| compound | space group | theory | result |
|---|---|---|---|
| AlLiCs2H6 | P-3m1, trigonal | PET-MAD-S 1.6 (machine-learned potential) | stiffness matrix element C44 7.64 GPa; maximum zone-centre vibrational frequency of the computational cell 1468 1/cm; Poisson's ratio from the Hill-averaged bulk and shear moduli 0.229; speed of sound (longitudinal, polycrystalline) 3.234 km/s; aggregate shear-wave velocity V_S 1.918 km/s; Debye temperature (elastic) 249.6 K |
| AlAu5 | P-62m, hexagonal | PET-OMat-S (machine-learned potential) | stiffness matrix element C44 9.77 GPa; Poisson's ratio from the Hill-averaged bulk and shear moduli 0.478 |